Calculated properties

| crystal | symmetry | case | theory | remark | surface energy σ [J/m^2] | observed |
|---|---|---|---|---|---|---|
| C14 HfFe2 | P63/mmc | (10-10) surface, 12.6 Å film | MACE-MPA-0 (machine-learned potential) | - | 2.34 | - |
| (11-20)-oriented delafossite CuO2Sc surface | R-3m, no. 166 | 9.6 Å thick film | rigid-ion Morse (force field) | - | 1.16 | - |
| V3W5 | P4/mmm | (110) surface, 4.4 Å film | DFT (r2SCAN) | - | 3.33 | - |
| (010)-oriented SiV5 surface | Cmmm, no. 65 | 18.3 Å thick film | DFT (r2SCAN) | - | 3.09 | - |
| (111)-oriented BNi6Sc2 surface | Fm-3m, no. 225 | 4.3 Å thick film | DFT (LDA) | doubtful: it includes the strain energy of another functional's geometry | 2.12 | - |
| BeZn2S3 | Imm2 | (010) surface, 5.5 Å film | hybrid DFT (HSE06) | - | 0.57 | - |
| TaAlSi | P3212 | (0001) surface, 9.0 Å film | WC | doubtful: it includes the strain energy of another functional's geometry | 2.19 | - |
| (100)-oriented SbTeTi surface | Immm, no. 71 | 11.1 Å thick film | HISS | doubtful: it includes the strain energy of another functional's geometry | 1.01 | - |
| (100)-oriented Co3MoNi4 surface | I4/mmm, no. 139 | 6.9 Å thick film | HISS | doubtful: it includes the strain energy of another functional's geometry | 1.43 | - |
| (110)-oriented BaBiHgRb surface | F-43m, no. 216 | 11.9 Å thick film | DFT-PBEsol | - | 0.30 | - |
| (001)-oriented Ba2O4V surface | I4/mmm, no. 139 | 13.3 Å thick film | DFT (LDA) | - | 0.57 | - |
| (010)-oriented ordered Mg0.2Cd0.6Hg0.2Te surface | Cm, no. 8 | 6.9 Å thick film | WC | doubtful: it includes the strain energy of another functional's geometry | 0.34 | - |
| SiC | Cm | (010) surface, 4.4 Å film | non-SCC DFTB (tight binding) | - | 1.01 | SiC (hexagonal, P63mc): mean surface energy 3 J/m² |
| (010)-oriented AgAlZr surface | Cmcm, no. 63 | 8.0 Å thick film | DFT (r2SCAN) | - | 1.49 | - |
| Ba2NH | P-3m1 | (11-20) surface, 9.6 Å film | hybrid DFT (HSE06) | - | 0.56 | - |
| (010)-oriented AsGePZn surface | Cc, no. 9 | 11.8 Å thick film | DFT (r2SCAN) | - | 0.79 | - |